According to DFT-r2SCAN, a Zn atom (neighbours O at 1.86, 1.91, 2.02 and 2.24 Å; nearest metal Zn at 2.73 Å; 2.26 Å from the defect) at an O vacancy (charge +1; the missing O was bonded to 2 In and 2 Zn; nearest metals In at 1.8 Å, In at 2.1 Å, Zn at 2.2 Å, Zn at 2.3 Å and Ga at 3.4 Å) in low-density amorphous structure of InGaZnO4 at 5.24 grams per cubic centimetre (remark: a learned potential made the glass; this form is never the stable one in HSE06) has a local s spin magnetization inside the PAW sphere of -0.002 electrons, a p-orbital spin population in the atom's PAW sphere of 0.001 electrons and a n_d↑ − n_d↓ in the atom's PAW sphere of 0.011 electrons.